Computed values

Q: What does PBEsol give for PbSbO2Br in I4mm, No. 107?
A: The formation energy per atom is -1.29 eV atom⁻¹.

Q: What does rVV10 give for MoN2F4 in P-1?
A: The formation energy per atom is -1.72 eV atom⁻¹.

Task: estimate the HSE06 result for CsKPb2O3 in C2.
Answer: formation energy per atom -1.20 eV atom⁻¹

Q: What does r2SCAN+rVV10 give for ordered Hf0.5Zr0.5S1.5Te0.5 in P3m1, No. 156?
A: The formation energy per atom is -1.65 eV atom⁻¹.